Computed values

Crystal & Space group & System & Theory & Remark & Result \\
\hline
Y2AuIn & Amm2 & - & DFT (r2SCAN) & - & EFG tensor eigenvalue V$_{zz}$ for Au 24.6 ×10²¹ V/m²; EFG asymmetry (Au) 0.20; abs(C$_Q$) for Au 325 MHz; highest ν$_{NQR}$(Au) 164 MHz \\
KLaFe(CN)$_6$ (potassium lanthanum ferrocyanide) & P$\bar{3}$1c & positive charge carriers (holes) & r²SCAN + spin-orbit coupling & The holes are so heavy that they may hop rather than move in bands, which the calculation assumes & Seebeck coefficient α for a doping density of 1e+21/cm³ at 300 K 120 uV/K \\
Fe3Ir2Pt & P4/mmm & - & DFT (r2SCAN) & - & EFG tensor eigenvalue V$_{zz}$ for Ir 9.83 ×10²¹ V/m²; EFG asymmetry (Ir) 0.00; abs(C$_Q$) for Ir 194 MHz; highest ν$_{NQR}$(Ir) 97.0 MHz; EFG tensor eigenvalue V$_{zz}$ for Pt 8.80 ×10²¹ V/m²; EFG asymmetry (Pt) 0.00 \\
CaCoAgGe & P4/nmm & - & r²SCAN + spin-orbit coupling & - & m$_{orb}$(Co) for M ∥ c 0.028 Bohr magnetons; Co orbital moment for magnetization along the a axis 0.029 Bohr magnetons \\
a-S$_{12}$Sb$_{37}$Se$_{51}$ & - & - & DFT (r2SCAN) & - & static relative permittivity ε$_r$ 22.077 \\
WFePd$_4$ & P4/mmm & - & r²SCAN + spin-orbit coupling & - & m$_{orb}$(Fe) for M ∥ c 0.058 Bohr magnetons; Fe orbital moment for magnetization along the a axis 0.042 Bohr magnetons \\
SrMgIr$_2$Ga$_2$ & P$\bar{3}$m1 & - & DFT (r2SCAN) & - & EFG tensor eigenvalue V$_{zz}$ for Ir -1.32 ×10²¹ V/m²; EFG asymmetry (Ir) 0.00; abs(C$_Q$) for Ir 26.0 MHz; highest ν$_{NQR}$(Ir) 13.0 MHz \\
Mg2Pt3O8 & C2/m & Ni on Mg's site, in equilibrium with the phases into which the crystal would decompose & r²SCAN with HSE06 band edges & further charges may be stable & charge-state +1 formation energy (E$_F$ at the VB maximum) 0.56 eV; charge-state 0 formation energy (E$_F$ at the VB maximum) 0.32 eV \\